Computed values

Q: What does r2SCAN+rVV10 give for an O atom (in Cl2HHfO; bonded to H and Hf, and to Hf of the surface; accepting an H bond from O) of the adsorbed product of the step O-HfCl3* + H2O → O-HfCl2(OH)* + HCl (earlier: HfCl4 binds at O-H and loses Cl as HCl) on amorphous HfO2 with a surface OH density of 6.7 nm⁻² (coverage 0.84 per nm²) (remark: one small patch, and a learned potential made the glass; the product may have lower forms)?
A: The bonded O–H distance is 0.97 angstrom, the bonded O–Hf distance is 2.14 angstrom, the O–Hf bond length to the surface is 2.25 angstrom, the hydrogen-bond distance to the H of the donor O–H group is 2.06 angstrom and the vertical offset Δz from the highest non-H atom of the pre-adsorption surface is -1.8 angstrom.

Task: estimate the ωB97M-V//ωB97X-D3(BJ) result for gaseous InH2(NMe2) (name: (dimethylamido)dihydridoindium) (remark: not checked against measurements).
Answer: VIE 7.84 eV, adiabatic ionization potential 7.36 eV, EA (adiabatic) 0.43 eV and E(neutral) − E(anion) at the anion's equilibrium geometry 1.18 eV

Q: What does rev-vdW-DF2 give for the band of the in-plane vibration of H bonded to three Ru (the lower in wavenumber of 2 such; one mode per cell) at the reacting site after the step aniline → NHPh* + H* (aniline dissociates at a bond to H) on bare Ru(0001) (1.0 nm² cell) (remark: not checked against measurements; the product may have lower forms)?
A: The integrated IR absorption intensity per cell, polarised along the surface normal is 0.4 km/mol.

Task: estimate the DFT (r2SCAN) result for a freestanding 0.78-nm-thick (001)-oriented thin film of tetragonal MoSi2 (#139) (6 atomic layers, both faces Si-terminated and cut 1.29 Å above the next Mo layer, with 9.7 Cl atoms/nm² adsorbed in an ordered layer on the top face, 300 K, current along [010], by projection on atomic spheres) (remark: the adsorbed atoms are so close that they probably repel and overlap).
Answer: relative contribution of atomic layer 6 from the top (silicon) to the ballistic conductance 9.8 %

Task: estimate the DFT (LDA) result for Al-substituted polar orthorhombic HfO2 with Al on 12.5% of cation sites and 3.12% of the O sites vacant to compensate it (stress-free, one quasi-random Hf28Al4O62 cell, single domain, axis 1 the long one and 3 along the polarization as counted from fluorite) (remark: not checked against measurements; a more distorted form of the stress-free polar phase is lower).
Answer: 33 component of the piezoelectric stress tensor e -2.09 C m⁻², 31 component of the piezoelectric stress tensor e -1.60 C m⁻², 32 component of the piezoelectric stress tensor e -1.53 C m⁻², 15 component of the piezoelectric stress tensor e -0.08 C m⁻² and 24 component of the piezoelectric stress tensor e 0.60 C m⁻²

Task: estimate the TASK result for an O vacancy with added 2 H near the interface of amorphous Al2O3 on β-Ga2O3(-201) (1.1 Å into the amorphous Al2O3 from interface 1) (remark: one site in one model; the passivant doesn't stay bonded at the defect; a nearby site is lower; a lower state of another sort isn't counted; includes a wider rearrangement of the stack; its depth differs with its charge; the same calculation in HSE06 missed its lab check).
Answer: (+4/+2) CTL referenced to the VBM of β-Ga2O3 1.00 eV

Q: What does ωB97M-V//ωB97X-D3(BJ) give for gaseous CrF5⁻ (anion of: chromium pentafluoride)?
A: The spin multiplicity of the lowest electronic state is 3.

Q: What does r2SCAN+rVV10 give for acetylacetone (enol) adsorbed on Co(0001), with a full layer of H in fcc hollows (coverage 1.19 per nm², intact) (remark: not checked against measurements)?
A: The adsorbate binding energy E_b (more negative = stronger binding) is -0.63 eV.

Q: What does r2SCAN+rVV10 on rescaled PBEsol geometries give for the A step (close-packed, with a square microfacet) on the (111) surface of Ir (Fm-3m) (unreconstructed, one layer high, from the vicinal (223) surface with terraces 11.0 Å wide) (remark: such dipoles came out smaller than the few measured ones)?
A: The dipole moment per step-edge period μ_step (positive for a work function decrease) is 0.133 D.

Q: What does HSE06 on r2SCAN geometries give for a Zn atom (neighbours O at 1.99, 2.02 and 2.16 Å; H at 1.72 and 1.96 Å; nearest metal In at 2.87 Å; 1.72 Å from the defect) at an O vacancy holding two H (charge 0; as two H on metals; the missing O was bonded to 3 In and 1 Zn; nearest metals In at 1.8 Å, Zn at 2.0 Å, In at 2.2 Å, In at 2.6 Å and Ga at 3.5 Å) in InGaZnO4 in the amorphous phase (remark: such values missed their lab check; a learned potential made the glass; includes a lasting rearrangement of the glass)?
A: The QCC C_Q for Zn-67 is 34.3 MHz and the asymmetry parameter of the nuclear quadrupole interaction is 0.57.

Task: estimate the B2GP-PLYP-D3(BJ)//ωB97X-D3(BJ) result for gaseous GaHMe2 (name: hydridodimethylgallium) (remark: not checked against measurements).
Answer: adiabatic ionization potential 8.87 eV

Q: What does r2SCAN ΔSCF on r2SCAN+rVV10 geometries give for an O atom (bonded to C and Ti; one of 2 alike) of intact adsorbed Ti(OMe)4 on Si(100)-p(2×2) (clean, buckled dimers) (coverage 0.85 per nm²) (remark: its lab check passed, but had no case like this; less sure, as electrons probably drifted into a level that the hole pulls down)?
A: The O 1s BE (vs. E_vac of the adsorbate-free surface, one-point calibration to experiment) is 536.76 eV.